rev-vdW-DF2 predicts that SnSSe(Se-Sn-S)/ZrSe2 in AbC BcA stacking, SnSSe on top and its atoms listed from the bottom (sites lettered from the bottom, anions in capitals, strained to a common lattice) (remark: not checked against measurements; sensitive to the choice of valence shells) has a relative stacking energy (AbC AbC taken as zero) of 20.80 meV per unit cell and a van der Waals gap (distance between facing atomic planes) of 3.093 Å.
PBE0-D3(BJ)//ωB97X-D3(BJ) predicts that the gas-phase reaction SiHCl(OCH3)2 + CH3OH → SiH(OCH3)3 + HCl (remark: the same calculation in ωB97M-V missed its lab check on activation energies) has a H(TS) − H(separated reactants) at 298 K on the singlet (S = 0) surface of 45.5 kJ mol⁻¹.
HSE06 on r2SCAN geometries gives an In atom (bonded to 5 O; 3.36 Å from the defect) at an O vacancy with one H 2.8 Å away (charge -1; as H on metal; the missing O was bonded to 3 In; the metals nearest to the vacant site are In at 1.5 Å, In at 1.9 Å, In at 2.3 Å, In at 2.8 Å and In at 3.4 Å) in a-InZnO (In:Zn = 5:1) (remark: such values missed their lab check, which had only other elements; a learned potential made the glass; metals trap two of the electrons, and in HSE06 such forms are almost never as stable as charge +1; the sign means little, as η is near 1) a ¹¹⁵In nuclear quadrupole coupling constant (C_Q) of 107 MHz.
r2SCAN ΔSCF on r2SCAN+rVV10 geometries predicts that a surface W atom (bonded to 10 W, and to O of the adsorbate; 0.1 Å above the adsorbate-free surface's top heavy atom; one of 2 alike) beside intact adsorbed butanal on pristine W(110) (coverage 0.88 per nm²) (remark: its lab check passed, but had no case like this) has a W 4f7/2 core-level binding energy (CLBE, Fermi-level reference, aligned to one measured peak) of 31.38 eV, a W 4f7/2 CLS relative to the substrate component of -0.01 eV, a W 4f7/2 CLS in the initial-state approximation, relative to the substrate peak of 0.17 eV and a core-hole screening contribution to the W 4f7/2 BE shift relative to the substrate signal of -0.18 eV.
HSE06 on r2SCAN geometries gives an O atom (bonded to 4 In; 3.75 Å from the defect) at interstitial H (charge +1; as a hydroxyl; nearest metals In at 2.5 Å, Ga at 2.6 Å, In at 2.6 Å, Ga at 2.8 Å and In at 2.8 Å) in a-InGaO (In:Ga = 2:1) (remark: such values missed their lab check; a learned potential made the glass) a NQCC C_Q for ¹⁷O of 1.86 MHz.
PBEsol ΔSCF on r2SCAN+rVV10 geometries gives a surface Hf atom (bonded to 5 O and 2 F, and to O of the adsorbate; 1.4 Å below the adsorbate-free surface's top heavy atom) beside adsorbed atomic O on fluorine-terminated m-HfO2(001) with a bridging F density of 7.6 nm⁻² (coverage 0.95 per nm²) (remark: its lab check passed, but had no case like this; one of several forms of this termination; the surface is metastable, as it has a lower form; its calibration, in a metal, may not carry over; less sure for a transition metal in a compound) an E_B(Hf 4f7/2) (adsorbate-free surface E_vac = 0, calibrated to one experimental line) of 22.57 eV.
rev-vdW-DF2 gives the band of the antisymmetric C-H stretch of CH3 bonded to Si (the 3rd highest in wavenumber of 3 such; 2 modes per cell) at the reacting site after the step SiMe3(NMe2) → SiMe3* + NMe2* on bare GaN(10-10) (1.0 nm² cell) (remark: the product may have lower forms) a mean harmonic wavenumber weighted by IR intensity of 2955 cm⁻¹.
r²SCAN predicts that a carbon interstitial defect in hafnium boride HfB2 (P6/mmm) (most stable site, C next to 2 B) has a C LVM energy (lowest of 3 modes, fixed host) of 61 meV, a C LVM energy (middle of 3 modes, fixed host) of 61 meV and a vibrational quantum hν of C in a rigid host (stiffest of three modes) of 181 meV.